formula	case	functional	remark	activation barrier from the adsorbed state [eV]
H-covered diamond(111)	reaction Cl(g) + H* → HCl(g) (abstraction by a radical) at a surface C atom, 0.88 nm² cell	rev-vdW-DF2//r²SCAN+rVV10	r2SCAN+rVV10 missed its lab check on barriers; no saddle was found	1.15